Computed values

Ti-site W in amorphous Ti47N33O20, site-averaged; r²SCAN (remark: not checked against measurements; a learned potential made the glass; sites were chosen for an easy hop of the host's atom); dopant–vacancy pair binding energy, adjacent Ti vacancy, positive if attractive 0.07 eV